According to PBEsol, a (101̄1) slab of AlB2-type YB₂ (6.8 Å film) has a near-Fermi-level density of states (DOS, window half-width ≈ 0.2 eV) of 0.465 states/eV per atom.
According to r2SCAN+SOC, a neutral Ti vacancy in TiPtTe4 (P-3m1) (24-atom cell, from the pure elements) (remark: doubtful: it includes the strain energy of another functional's geometry) has a formation energy of 3.21 eV.